According to PET-OMat-S (machine-learned potential), ZrTi3Co4Ge4 (#8) has a formation enthalpy of -0.6 eV/atom. At the DFT-r2SCAN level, Hf2AgS4 (Fd-3m) shows a formation enthalpy of -1.5 eV/atom. At the MACE-MPA-0 (machine-learned potential) level, Pt4Cu5Al (#2) shows a formation enthalpy of -0.3 eV/atom. According to DFT-r2SCAN, La2PdCuGe2 (#187) has a formation enthalpy of -0.9 eV/atom. According to DFT-HSE06, LaPdAuSn2 (#129) (remark: doubtful: it includes the strain energy of another functional's geometry) has a formation enthalpy of -0.9 eV/atom. According to DFT (LDA), a sheet of Sc2Se3 (P-3m1) (1 layer) (remark: doubtful: it includes the strain energy of another functional's geometry) has a formation enthalpy of -1.7 eV/atom. According to PET-OMat-S+D3(BJ) (machine-learned potential), Au2CdSiSe4 (#31) has a formation enthalpy of -0.2 eV/atom. According to DFT-PBEsol, Sr6Se2TeS3 (#8) (remark: doubtful: it relaxed to a cell whose proportions differ from the given one's by over 8%) has a formation enthalpy of -2.1 eV/atom.